Computed values

- perovskite CaTiO3 with 1 Ti replaced by Ta and 1 O by N in a supercell of 8 formula units, lowest arrangement found, stress-free, space group P1, pseudocubic axes a ≤ b ≤ c: PBEsol on r2SCAN+rVV10 geometries (remark: this method missed its lab check) ion-clamped dielectric constant in the a direction 6.16, b-axis optical permittivity 6.21, high-frequency dielectric constant along c 6.60
- perovskite polymorph of SrTiO3, (110) film at +0.5% biaxial strain, space group P1, pseudocubic axes a ≤ b: PBEsol on r2SCAN+rVV10 geometries (remark: this method missed its lab check; its symmetry isn't settled) ion-clamped dielectric constant in the a direction 6.22, b-axis optical permittivity 6.21, high-frequency dielectric constant along c 6.06
- anatase TiO2 with 4 Hf for Ti in 8 formula units, one quasi-random cell, stress-free, space group P21, the ideal anatase cell's axes a ≤ b: LDA (remark: the same calculation in PBEsol on the r2SCAN+rVV10 structure missed its lab check) ion-clamped dielectric constant in the a direction 5.45, b-axis optical permittivity 5.45, high-frequency dielectric constant along c 4.99
- perovskite polymorph of CaHfO3, (001) film at -2% biaxial strain, space group P21/m, pseudocubic axes a ≤ b: PBEsol on r2SCAN+rVV10 geometries (remark: this method missed its lab check) ion-clamped dielectric constant in the a direction 4.46, b-axis optical permittivity 4.38, high-frequency dielectric constant along c 4.50
- rutile TiO2, (111) film at +2% biaxial strain, space group C2, the ideal rutile cell's axes a ≤ b: PBEsol (remark: the same calculation in PBEsol on the r2SCAN+rVV10 structure missed its lab check; functionals give different space groups) ion-clamped dielectric constant in the a direction 6.84, b-axis optical permittivity 6.84, high-frequency dielectric constant along c 8.59
- rutile-structured TiO2 with Ti-site Hf substitution (1 in 8 f.u.), (110) film at 0% biaxial strain, space group C2/m, the ideal rutile cell's axes a ≤ b: PBEsol on r2SCAN+rVV10 geometries (remark: this method missed its lab check; for one orientation of the dopants) ion-clamped dielectric constant in the a direction 6.80, b-axis optical permittivity 6.80, high-frequency dielectric constant along c 8.11
- a (111) superlattice of perovskite SrTiO3 and SrHfO3, 3 and 1 cation planes in turn, stress-free, space group P-1, pseudocubic axes a ≤ b ≤ c: PBEsol (remark: the same calculation in PBEsol on the r2SCAN+rVV10 structure missed its lab check) ion-clamped dielectric constant in the a direction 5.75, b-axis optical permittivity 5.72, high-frequency dielectric constant along c 5.76
- perovskite SrSnO3, stress-free, space group Pnma, pseudocubic axes a ≤ b ≤ c: PBEsol (remark: the same calculation in PBEsol on the r2SCAN+rVV10 structure missed its lab check) ion-clamped dielectric constant in the a direction 4.48, b-axis optical permittivity 4.51, high-frequency dielectric constant along c 4.51
- 8-formula-unit anatase TiO2 cell containing 2 Dy_Ti and 1 oxygen vacancy (V_O), lowest arrangement found, stress-free, space group P1, the ideal anatase cell's axes a ≤ b: LDA (remark: the same calculation in PBEsol on the r2SCAN+rVV10 structure missed its lab check; the anatase cell is probably only metastable; the anatase cell is partly reconstructed) ion-clamped dielectric constant in the a direction 5.31, b-axis optical permittivity 5.17, high-frequency dielectric constant along c 5.36
- perovskite CaTiO3 with 2 interstitial H and 1 Ca vacancy in 8 formula units, lowest arrangement found, stress-free, space group P1, pseudocubic axes a ≤ b ≤ c: LDA (remark: the same calculation in PBEsol on the r2SCAN+rVV10 structure missed its lab check) ion-clamped dielectric constant in the a direction 5.98, b-axis optical permittivity 6.12, high-frequency dielectric constant along c 5.82
- Zr-doped SrTiO3 perovskite (1 Zr replacing Ti per 4 f.u.), (110) film at +2% biaxial strain, space group P1, pseudocubic axes a ≤ b: PBEsol (remark: the same calculation in PBEsol on the r2SCAN+rVV10 structure missed its lab check; for one orientation of the dopants) ion-clamped dielectric constant in the a direction 5.51, b-axis optical permittivity 5.52, high-frequency dielectric constant along c 5.34
- Ca-doped SrTiO3 perovskite (4 Ca replacing Sr per 8 f.u.), one quasi-random cell, (001) film at 0% biaxial strain, space group Pm, pseudocubic axes a ≤ b: LDA (remark: the same calculation in PBEsol on the r2SCAN+rVV10 structure missed its lab check; for one orientation of the dopants) ion-clamped dielectric constant in the a direction 5.83, b-axis optical permittivity 6.14, high-frequency dielectric constant along c 6.20
- Gd-substituted rutile TiO2 with interstitial hydrogen (8-f.u. supercell, 1 Gd_Ti, 1 H_i), lowest arrangement found, stress-free, space group P1, the ideal rutile cell's axes a ≤ b: PBEsol on r2SCAN+rVV10 geometries (remark: this method missed its lab check) ion-clamped dielectric constant in the a direction 6.18, b-axis optical permittivity 6.18, high-frequency dielectric constant along c 6.99
- Sc-substituted rutile TiO2 with interstitial lithium (8-f.u. supercell, 2 Sc_Ti, 2 Li_i), lowest arrangement found, stress-free, space group C2, the ideal rutile cell's axes a ≤ b: PBEsol on r2SCAN+rVV10 geometries (remark: this method missed its lab check) ion-clamped dielectric constant in the a direction 5.69, b-axis optical permittivity 5.84, high-frequency dielectric constant along c 6.59
- TiO2:Zn (rutile, 1 Zn_Ti + 1 V_O in 12 f.u.), lowest arrangement found, stress-free, space group Pm, the ideal rutile cell's axes a ≤ b: PBEsol on r2SCAN+rVV10 geometries (remark: this method missed its lab check) ion-clamped dielectric constant in the a direction 6.64, b-axis optical permittivity 6.64, high-frequency dielectric constant along c 7.72
- Hf-doped SrTiO3 perovskite (1 Hf replacing Ti per 4 f.u.), (110) film at +2% biaxial strain, space group P1, pseudocubic axes a ≤ b: PBEsol (remark: the same calculation in PBEsol on the r2SCAN+rVV10 structure missed its lab check; for one orientation of the dopants) ion-clamped dielectric constant in the a direction 5.46, b-axis optical permittivity 5.48, high-frequency dielectric constant along c 5.31
- rutile TiO2 with 2 Lu for Ti and 1 O vacancy in 12 formula units, lowest arrangement found, stress-free, space group Pm, the ideal rutile cell's axes a ≤ b: LDA (remark: the same calculation in PBEsol on the r2SCAN+rVV10 structure missed its lab check; the rutile cell can't hold a distortion that may lower it) ion-clamped dielectric constant in the a direction 6.03, b-axis optical permittivity 6.03, high-frequency dielectric constant along c 6.70
- layered Ruddlesden-Popper perovskite Ca4Hf3O10, stress-free, space group P21/c, the ideal Ruddlesden-Popper cell's axes a ≤ b: LDA (remark: the same calculation in PBEsol on the r2SCAN+rVV10 structure missed its lab check; the Ruddlesden-Popper cell can't hold tilts that may lower it) ion-clamped dielectric constant in the a direction 4.30, b-axis optical permittivity 4.30, high-frequency dielectric constant along c 4.23
- anatase TiO2 with 2 Gd for Ti and 1 O vacancy in 16 formula units, lowest arrangement found, stress-free, space group P1, the ideal anatase cell's axes a ≤ b: PBEsol on r2SCAN+rVV10 geometries (remark: this method missed its lab check; the anatase cell is probably only metastable) ion-clamped dielectric constant in the a direction 5.83, b-axis optical permittivity 6.07, high-frequency dielectric constant along c 5.51
- Ba-doped SrTiO3 perovskite (4 Ba replacing Sr per 8 f.u.), one quasi-random cell, (001) film at +1% biaxial strain, space group Ama2, pseudocubic axes a ≤ b: PBEsol (remark: the same calculation in PBEsol on the r2SCAN+rVV10 structure missed its lab check; for one orientation of the dopants) ion-clamped dielectric constant in the a direction 5.84, b-axis optical permittivity 5.84, high-frequency dielectric constant along c 6.27
- r-TiO2 (rutile phase), (111) film clamped to the lattice of RhO2, space group C2/m, the ideal rutile cell's axes a ≤ b: PBEsol (remark: the same calculation in PBEsol on the r2SCAN+rVV10 structure missed its lab check; its symmetry isn't settled) ion-clamped dielectric constant in the a direction 7.21, b-axis optical permittivity 7.21, high-frequency dielectric constant along c 8.53
- rutile TiO2/GeO2 (001) superlattice, 3 and 3 cation planes in turn, stress-free, space group Amm2, the ideal rutile cell's axes a ≤ b: LDA (remark: the same calculation in PBEsol on the r2SCAN+rVV10 structure missed its lab check) ion-clamped dielectric constant in the a direction 5.69, b-axis optical permittivity 5.69, high-frequency dielectric constant along c 6.35
- anatase TiO2 with 4 interstitial H and 1 Ti vacancy in 16 formula units, lowest arrangement found, stress-free, space group P-4, the ideal anatase cell's axes a ≤ b: PBEsol on r2SCAN+rVV10 geometries (remark: this method missed its lab check) ion-clamped dielectric constant in the a direction 6.59, b-axis optical permittivity 6.59, high-frequency dielectric constant along c 5.77
- perovskite polymorph of PbTiO3, stress-free, space group P4mm, pseudocubic axes a ≤ b ≤ c: r2SCAN+rVV10 (remark: not checked against measurements; functionals give different forms of the perovskite cell; from finite fields, so perhaps 2-3% low) ion-clamped dielectric constant in the a direction 6.48, b-axis optical permittivity 6.48, high-frequency dielectric constant along c 6.08